Task: estimate the DFT-PBEsol result for C6HfTa5 [P-3m1, No. 164] ([0001] axis strained by +2.4%, remaining dimensions unchanged).
Answer: electronic density of states near the Fermi level (within about 0.4 eV) 0.301 states/eV per atom, E_strained − E_unstrained 11.34 meV/atom and applied uniaxial stress (σ > 0 for tension) 13.27 GPa

Task: estimate the DFT-PBEsol result for Cu6S5Se [Cm, No. 8] (-2.4% biaxial strain in (010), no Poisson relaxation).
Answer: electronic density of states near the Fermi level (within about 0.4 eV) 0.336 states/eV per atom and E_strained − E_unstrained 14.97 meV/atom

Task: estimate the MS2 result for ordered Zr0.25Ti0.75Se2 [P-4m2, No. 115] (+2% biaxial strain in (100), no Poisson relaxation).
Answer: electronic density of states near the Fermi level (within about 0.4 eV) 0.296 states/eV per atom

Q: What does PBE+D3(BJ) give for MoNb3S4Se4 [Pm, No. 6] (remark: doubtful)?
A: The electronic density of states near the Fermi level (within about 0.4 eV) is 0.577 states/eV per atom.